DFT results

| compound | theory | remark | result |
|---|---|---|---|
| film of NiAs(10-10) on ZnSe(110) | r²SCAN+rVV10 with HSE06 band edges | this method failed a lab check: a barrier's change between two metals on one substrate | electron injection barrier 1.11 eV; hole injection barrier 1.23 eV |
| PbZr0.75Ti0.25O3/KTaO3 heterojunction, coherently strained to (001)-oriented Sr0.5Pb0.5HfO3 | a dielectric-dependent hybrid with spin–orbit coupling | this method failed a lab check: barrier for electrons | conduction band discontinuity ΔE_c (positive if higher in KTaO3) -0.497 eV |
| Sb3W deposited on a-ZrO2 | r2SCAN | a learned potential made the glass; this method failed a lab check: effective work function on HfO₂ | effective work function 4.641 eV |
| CoSi2/ZnS(110) stack | r²SCAN with HSE06 band edges | this method failed a lab check: a barrier's change between two contacts on one III–V crystal; this method failed a lab check: a barrier's change between two nitrides or other such compounds on Si or Ge | electron injection barrier 1.52 eV; hole injection barrier 1.84 eV |
| YAs/6H-SiC(000-1) stack | r2SCAN | - | interface energy E_int 2.50 J/m² |
| Tl(0001) on Si3N4(0001) (β-silicon nitride structure) | r²SCAN+rVV10 | - | interface spacing 2.01 Å |
| Pb on InGaP2(110) | r²SCAN with HSE06 band edges | this method failed a lab check: a barrier's change between two contacts on one III–V crystal; this method failed a lab check: a barrier's change between two nitrides or other such compounds on Si or Ge | electron injection barrier 1.05 eV; hole injection barrier 0.68 eV |
| crystalline Pd on amorphous ZrO2 with 2 O/nm² between them | r²SCAN with HSE06 band edges | a learned potential made the glass; doubtful | hole injection barrier 2.334 eV |